1. amorphous S₀.₈₂As₀.₁₈: r²SCAN+rVV10 (remark: a learned potential made the glass) density 2.443 g/cm3, E-modulus 10.728 GPa, CN_avg 2.173, average nearest-neighbor bond length 2.168 Å, E_form 0.022 eV atom⁻¹
2. amorphous Zn₀.₆₆Si₀.₂₂Ga₀.₁₂O₁.₂₈: r²SCAN+rVV10 (remark: a learned potential made the glass; this method failed its lab check; its conductivities tend to be low) harmonic (Allen-Feldman) thermal conductivity at 600 K 0.763 W/m-K
3. amorphous Sn62Ge16In11Zn11 oxide: r²SCAN+rVV10 (remark: a learned potential made the glass; this method failed its lab check; its conductivities tend to be low) harmonic (Allen-Feldman) thermal conductivity at 600 K 0.867 W/m-K
4. amorphous In41Zn40Hf19 oxide: r²SCAN+rVV10 (remark: a learned potential made the glass; this method failed its lab check; its conductivities tend to be low) harmonic (Allen-Feldman) thermal conductivity at 600 K 0.903 W/m-K
5. amorphous silicon yttrium oxynitride (Si₀.₇₂Y₀.₂₈O₀.₈₉₂N₀.₆₄₆): r2SCAN (remark: a learned potential made the glass) zero-frequency dielectric constant 9.690
6. amorphous Se-Te-P (30 at.% Te and 10 at.% P, balance Se): r²SCAN+rVV10 (remark: a learned potential made the glass) specific heat capacity in the harmonic approximation at 500 K 0.276 J/(g K), specific heat capacity in the harmonic approximation at 600 K 0.277 J/(g K)
7. amorphous SiNH (atomic ratio Si:N:H = 50:35:15, 2.273 g/cc): r²SCAN+rVV10 (remark: a learned potential made the glass) specific heat capacity in the harmonic approximation at 500 K 1.01 J/(g K), specific heat capacity in the harmonic approximation at 600 K 1.08 J/(g K)
8. amorphous Hf90Ba10 oxide: r²SCAN+rVV10 (remark: a learned potential made the glass) specific heat capacity in the harmonic approximation at 500 K 0.317 J/(g K), specific heat capacity in the harmonic approximation at 600 K 0.327 J/(g K)
9. amorphous lanthanum hafnium oxynitride (La₀.₉₂Hf₀.₀₈O₁.₃₆₂N₀.₁₁₈): r²SCAN+rVV10 (remark: a learned potential made the glass) specific heat capacity in the harmonic approximation at 100 K 0.170 J/(g K), specific heat capacity in the harmonic approximation at 150 K 0.235 J/(g K), specific heat capacity in the harmonic approximation at 200 K 0.277 J/(g K), specific heat capacity in the harmonic approximation at 250 K 0.303 J/(g K), specific heat capacity in the harmonic approximation at 300 K 0.321 J/(g K), specific heat capacity in the harmonic approximation at 400 K 0.342 J/(g K)
10. amorphous O-Hf (33.3 at.% Hf, balance O), carbon dopant on an oxygen site: HSE06 (remark: this method missed its lab check; a learned potential made the glass; only 2 of 6 sites gave a value) σ[ε_vert(0→-1) − E_VBM] over sites 1.66 eV
11. amorphous Si76Al24 oxynitride with 18% N: r²SCAN+rVV10 (remark: a learned potential made the glass) density 2.56 g/cm3
12. amorphous Fe₀.₇₃B₀.₁₈Ni₀.₀₉: r2SCAN (remark: a learned potential made the glass; this method failed its lab check) lattice thermal conductivity at 300 K 0.95 W/m-K